Formula & Symmetry & Case & Theory & Remark & Result \\
\hline
Cu₄Ag₁₂TeBr₁₅ (110) & I4̄3m & - & DFT (r2SCAN) & perhaps lowered by a distortion & surface energy 0.08 J m-2 \\
Th₂SrON₂ & I4/mmm & - & DFT (r2SCAN) & - & V/N 17.2 Å³ per atom \\
Al₃GaP₄ & P6₃mc & - & hybrid DFT (HSE06) & - & formation energy from the elements -0.68 eV/atom \\
BiSr₄LiTe₃ & Pnma & - & r2SCAN+rVV10 & - & V/N 34.8 Å³ per atom \\
Ga5Al3SiO14 & R3 & - & DD-r2SCANH with spin-orbit coupling & - & DD-r2SCANH minimum direct gap minus fundamental gap 0.10 eV \\
ZnB₂O₄ & R3̄ & - & r2SCAN+rVV10 & - & bulk modulus 240 GPa \\
Ta₃ZnBa₃KN₈ & P4̄ & - & a learned potential, on a structure that the potential relaxed and DFT didn't & - & MLIP-relaxed volume (no DFT relaxation) 17.63 Å³ per atom; MLFF formation energy E_form of the MLFF-optimised structure without DFT re-optimisation -0.970 eV/atom; MLIP energy above competing phases (MLIP-relaxed structure, no DFT relaxation) 50 meV/atom \\
W₂HfO₈ & P3̄m1 & - & r2SCAN+U & - & ρ_calc 6.09 g/cm3; decomposition energy ΔEd (compound minus competing phases) 52 meV/atom \\
AcAsSe & Pnma & - & DFT (r2SCAN) & - & formation energy from the elements -1.79 eV/atom \\
TiK₂Cl₄ & C2/c & - & r2SCAN+U & the magnetic order is undecided & net spin moment 0.00 Bohr magnetons per atom \\
Bi₃Ca₁₃Se₄I₉ & R3 & - & DFT (r2SCAN) & - & bulk modulus 25 GPa \\
Cu₄BiAg₂O₈ & P2/m & - & DFT (r2SCAN) & - & net spin moment 0.00 Bohr magnetons per atom \\
Nb₉CsC₆Se₆ & P3̄1m & - & DFT (r2SCAN) & - & formation energy from the elements -0.85 eV/atom \\
Na₂TeO₄ (101) & Pbam & - & DFT (r2SCAN) & - & surface energy 0.64 J m-2 \\
WVNaRb₄O₄F₈ & P2₁/m & - & hybrid DFT (HSE06) & - & computed Eg^dir 4.72 eV; computed SOC-corrected band gap 4.65 eV \\
Si₄TeSe₇ & P2 & Al replacing Si & the study of a defect (r2SCAN, against HSE06's band edges, with one trapped carrier's self-interaction removed) & - & formation energy of the defect with the Fermi level at mid-gap, under growth conditions that favour it 0.07 eV \\